Simulation summary

We ran DD-PBE0 on HSE06 geometries on the Sr-F pair (Sr_Zr–F_O) in baddeleyite (zirconium(IV) oxide) (charge 0, spin 1/2, on the O site with 3 Zr at a mean 2.09 Å, about C1 symmetry, nucleus: Zr with 7 O at 1.99 to 2.37 Å, 2.12 Å from the atom with the most spin) (remark: this charge is never the stable one; the isotropic part is numerically unsure by about 3 MHz; the isotropic part lacks core polarization) and found that its isotropic ⁹¹Zr HFCC is 13.5 MHz. When the F-C pair (F_O–C_O) in hafnium zirconate [Pc, #7] (polar orthorhombic phase, Hf and Zr in alternate (001) planes, charge -2, spin 1/2, on the O site with 1 Hf and 2 Zr at a mean 2.11 Å and the O site with 2 Hf and 2 Zr at a mean 2.19 Å, about C1 symmetry, nucleus: Zr with 6 O at 2.11 to 2.43 Å and 1 F at 2.14 Å, with the most spin) is calculated with PBEsol on HSE06 geometries (remark: hardly checked against measurements for such a metal; much of the isotropic part may be the PAW potential's error; the isotropic part is numerically unsure by about 3 MHz; the orbital term is left out, and may be large; the isotropic part lacks core polarization), the isotropic ⁹¹Zr HFCC is 48.6 MHz.